compound & symmetry & system & functional & remark & result \\
\hline
CuAg5 & No. 8 & - & N12 & doubtful: it includes the strain energy of another functional's geometry & formation energy 0.05 eV/atom \\
Ni3Co (11-20) surface & No. 187 & 4.9-Å-thick slab & PBEsol & - & density of states within about 0.2 eV of the Fermi level 1.643 states/eV per atom; spin polarisation near the Fermi level -74.66 %; largest spin moment on one atom 1.970 μB \\
GaNiTa & - & (110) surface slab, about 12 Å thick, with tin in place of the outermost gallium & r²SCAN & - & work function 4.14 eV \\
Al2NiCoIr2Zr2 & No. 115 & - & PBEsol+DMFT & - & theoretical band gap 0.00 eV \\
orthorhombic SiS2 & No. 72 & Bi replacing S, 1 in every 32 substituted & HSE06+D3 & - & theoretical widest gap near the Fermi level 1.671 eV; theoretical gap between filled and empty levels 1.671 eV; net spin moment of the cell 1 μB; largest spin moment on one atom 0.419 μB \\
Ba2CN2Br2 (010) surface & No. 12 & 9.2-Å-thick slab & r²SCAN & - & surface energy 0.35 J/m2 \\
Al2InScCu4Se8 & No. 38 & - & PBEsol & - & mean electron effective mass 0.09 m_e \\
Ti4HfN4 (001) surface & No. 87 & 8.4-Å-thick slab & HSE06 & - & theoretical band gap 0.00 eV \\
Sn2Si5Ge7 & No. 119 & Sb replacing Ge (site 1 of 4), 1 in every 14 substituted & MACE-MPA-0 (machine-learned potential) & - & substitution energy 0.47 eV \\
Al6CuPt3 & No. 156 & - & PBEsol & - & density of states within about 0.4 eV of the Fermi level 0.185 states/eV per atom \\
YMnGe & P4/nmm & (100) surface, 11.8 Å film & PBEsol & - & surface energy 1.66 J/m2 \\
VAlO4 (001) surface & No. 12 & 12.1-Å-thick slab & r²SCAN & - & mean distance to the nearest neighbour 1.765 Å; distance between the film's outermost nuclei 10.46 Å; shortest distance between two atoms 1.651 Å \\